DFT results

At the hybrid DFT (HSE06) level, Al2MoO6 in P42/mnm shows a calculated least direct gap of 2.21 eV. At the DFT (r2SCAN) level, a (2 1 0)-oriented surface of MgCu₂ in Fd-3m shows a surface energy of 1.48 J/m². According to DFT (r2SCAN), a (0 1 0)-oriented surface of Nb₁₅CoB₁₆ in Cmm2 has a surface energy of 3.16 J/m². At the DFT (r2SCAN) level, the (0001) surface of LiAg3Au3 in P63/m shows a work function of 4.48 eV.